Simulation summary

tetragonal MgCdZnPbS₄ in I-4, #82 by PET-OMAD-S (machine-learned potential) => lowest optical phonon at the zone centre (negative if imaginary) 52.82 cm⁻¹
tetragonal Mn₂CdGa in P4/mmm, #123 by GGA-PBEsol => lowest optical phonon at the zone centre (negative if imaginary) 123.7 cm⁻¹
orthorhombic Lu₂Co₃NiSi₄ in Ibam, #72, Ibam ordering, 25% unlike pairs by r2SCAN+rVV10 => density of states within about 0.4 eV of the Fermi level 0.545 states/eV per atom
hexagonal TiSiC₂ in P6₃mc, #186, uniaxial [11-20] strain of -0.75% by MACE-MPA-0 (machine-learned potential) => energy relative to the unstrained cell 0.370 meV/atom, uniaxial stress, positive in tension -1.343 GPa
LiYbAu2P2 in P-3m1 by HSE => energy of formation -0.64 eV per atom
ZrS in P63mc by r²SCAN => energy of formation -1.32 eV per atom
hexagonal LiICl₂ in P6₃/mmc, #194 by rSCAN => volume 27.1 Å³ per atom
Ti8Si2C3N in Cm, +4.5% shear strain between [001] and [010] by r²SCAN => density of states within about 0.4 eV of the Fermi level 0.443 states/eV per atom, energy relative to the unstrained cell 12.09 meV/atom, shear stress 6.880 GPa